Q: What does DFT-r2SCAN give for B on Si's site next to Mg on Si's site in 4H-SiC [P63mc] (on the quasi-cubic site of Si and the quasi-cubic site of Si, net spin 2 μB at charge -1 and 1 μB at charge -2) (remark: the spin is unsure; such energies were too low in their lab check)?
A: The E_em^vert (e⁻ capture, initial q = -1) is 1.55 eV, the optical ionization energy (vertical) for electron detrapping from charge -2 is 2.03 eV, the E_em for hole capture at q = -2 (vertical, if radiative) is 0.58 eV and the E_opt (vertical), hole photoionization to the valence band from charge -1 is 1.06 eV.

Q: What does HSE06 on r2SCAN geometries give for an In atom (bonded to 5 O; to 6 O without the defect; 2.83 Å from the defect) at interstitial H (charge -1; as a hydroxyl; nearest metals In at 2.5 Å, In at 2.6 Å, Ga at 2.6 Å, In at 2.6 Å and In at 2.8 Å) in amorphous In-Ga-Zn-O (In:Ga:Zn = 3:2:1) (remark: such values missed their lab check, which had only other elements; a learned potential made the glass; it may ionize in a larger cell; metals trap two of the electrons, and in HSE06 such forms are almost never as stable as charge +1)?
A: The C_Q(¹¹⁵In) is -130 MHz.

Task: estimate the ωB97X-D3(BJ) result for the reactant complex of the gas-phase abstraction Ti(CH3)2Cp2 + CH3 → Ti(CH2)(CH3)Cp2 + CH4 (multiplicity: doublet).
Answer: entropy change from the isolated reactants at 298 K and 1 bar -94.8 J/(mol K), Σq_Hirshfeld (atoms of reactant 1) -0.02 e and summed atomic spin populations Σρ_spin of the reactant 1 fragment 0.03

Task: estimate the r2SCAN+rVV10//rev-vdW-DF2 result for the reaction Al(CH3)2Cl* → Al(CH3)Cl* + CH3* on Al/Ru-terminated RuAl(110) (remark: this method puts whole depositions too far uphill; the slab's lower magnetic state isn't used).
Answer: ΔE_r (each adsorbed species calculated separately) -0.26 eV

Task: estimate the DFT-HSE06 result for a Si atom occupying a B lattice site next to a C atom occupying a B lattice site (Si_B–C_B) in cubic BN (charge-state-specific ground-state geometry) (remark: not checked against measurements).
Answer: Ω_rel at q = 0 8.1 Å³, (dE_f/dε_∥)_min over orientations, (001) biaxial strain, tension positive, q = 0 -346 meV/%, upper bound over defect orientations of the formation energy change per unit tensile biaxial strain in the (001) plane, defect charge 0 -259 meV/%, strain derivative of the defect formation energy for uniaxial stress along [110] (tensile strain positive), charge state 0, minimum over defect orientations -279 meV/% and strain derivative of the defect formation energy for uniaxial stress along [110] (tensile strain positive), charge state 0, maximum over defect orientations -71 meV/%

Task: estimate the TASK result for the H interstitial near the interface between HfO2/SiO2 and Si0.75Ge0.25(001) strained to Si (0.6 Å into the Si0.75Ge0.25 from interface 1, the upper (001) face of Si0.75Ge0.25 against SiO2, bonded to 2 Si at charge +1, bonded to 1 Si at charge -1) (remark: one site in one model; shallow levels aren't counted; its rebonding leaves an atom further out short of a bond).
Answer: charge state with minimum formation energy at the Si0.75Ge0.25 VBM 1 e and equilibrium charge state with E_F at the conduction band edge of Si0.75Ge0.25 -1 e

Q: What does optB88-vdW//rev-vdW-DF2 give for Si2Cl6* ⟶ SiCl2SiCl3* + Cl* on a 7.6 nm⁻² Si-precovered, Si-terminated IrSi(011) surface (b < a < c) (supercell area of 1.57 nm²) (remark: the same calculation in rev-vdW-DF2 missed its lab check on clean surfaces' barriers)?
A: The intrinsic activation energy of the surface step, from the adsorbed reactant is 0.22 eV and the energy of the activated complex relative to the reactant in the gas phase is -0.50 eV.

Q: What does r2SCAN on r2SCAN+rVV10 geometries give for a surface O atom (bonded to 2 Zn, and to Mo of the adsorbate; level with the adsorbate-free surface's top heavy atom) beside intact adsorbed MoF6 on clean wz-ZnO(10-10) surface (adsorbate coverage of 0.75 per nm²) (remark: at best metastable, as a reacted form is lower; a bond of the surface opens; less sure, as electrons probably drifted into a level that the hole pulls down)?
A: The Bader charge on O in the core-hole state, including the charge of the hole is -0.70 e.

Task: estimate the r2SCAN+rVV10 result for an isolated Cr atom on Cl–Si(111) with one Cl bonded to every outermost Si atom (remark: the adatom is metastable, as it's lower once it enters or rearranges the surface).
Answer: d(ad–Cl), shortest, most stable site 2.43 Å, perpendicular height over the clean surface's highest atom, in the most favorable site -0.27 Å and unsigned Hirshfeld spin moment of the adatom in its ground-state adsorption site 4.14 μ_B

Task: estimate the DFT-HSE06 result for Al on Si's site next to Ge on Si's site in alpha-quartz SiO2 [P3221] (net spin 1 μB at charge 0 and 0 μB at charge -1) (remark: such energies were too low in their lab check).
Answer: E_em^vert (e⁻ capture, initial q = 0) 5.16 eV, optical ionization energy (vertical) for electron detrapping from charge -1 7.27 eV, E_em for hole capture at q = -1 (vertical, if radiative) 0.55 eV and E_opt (vertical), hole photoionization to the valence band from charge 0 2.67 eV

Task: estimate the r2SCAN+rVV10 on rescaled rev-vdW-DF2 geometries result for H in place of one Rh atom 3.3 Å below the Si-terminated MnP-type RhSi(011) surface (axes b < a < c, H sits at the side of the vacancy, whose formation is included) (remark: the same calculation in rev-vdW-DF2 missed its lab check on pure metals).
Answer: replacement energy of Rh by H, with ½ H2(g) as the H source and solid Rh as the Rh reservoir 2.93 eV

Task: estimate the LC-ωPBE-D3(BJ)/SMD//B3LYP-D4 result for the aqueous oxidation of the Ga-P bond of Ga(OH)2(H2O)-PH2 (a cluster model of GaP) by H2O2 (2 further explicit waters, etchant at 1 mol/L, multistep oxidation) (remark: this method missed its lab check; includes the metal's uptake of water; the metal may hold too few waters).
Answer: G(product complex) − G(separated reactants) at 25 °C -359.1 kJ mol⁻¹

Q: What does rev-vdW-DF2 give for the bond scission of adsorbed CH2OH that gives CH2* and OH* on the Al-terminated (10-11) surface of Ni2Al3?
A: The C-O bond length in the transition state (breaking bond) is 2.18 Å, the imaginary frequency of the transition state (magnitude, rigid slab) is 283 cm^-1, the Q_ads^TS (Bader, net) is -1.31 e and the ΔE_ZPE‡ for the forward reaction is -0.12 eV.

Q: What does DD-r2SCAN give for a Nb atom occupying a Sn lattice site next to an Al atom occupying a Sn lattice site (Nb_Sn–Al_Sn) in rutile O2Sn [No. 136] (charge-state-specific ground-state geometry) (remark: the supercell may bias an open shell's anisotropy; not checked against measurements)?
A: The biaxial strain coefficient of the formation energy ((001) plane, tensile strain positive) in charge state +1, Fermi energy at the valence-band maximum is 92 meV/% and the rate of change of formation energy with axial tensile strain, stress applied along [100] only, charge +1, electron chemical potential at the valence band maximum is 18 meV/%.

Q: What does DFT-r2SCAN give for Ga diffusion along the coincidence interface between Cu (111) and the N-terminated (0001) face of WC-type TaN (4:3 lattice match, 30° rotation, strains of -0.6% and -0.6% in TaN) (remark: this method missed its lab check; an idealized interface)?
A: The ΔE for moving the solute from its most stable bulk Cu site to the segregation site (negative = downhill) is -0.04 eV.

Q: What does DFT-r2SCAN give for Be_i migration in tetragonal MoSi2 [No. 139]?
A: The Bader charge on Be in the most stable configuration is 1.35 e, the local magnetic moment on Be in the most stable configuration is 0 μ_B, the relaxation volume in the lowest-energy state is 9.3 Å³, the nearest beryllium-silicon separation in the lowest-energy state is 2.02 Å and the nearest beryllium-molybdenum separation in the lowest-energy state is 2.50 Å.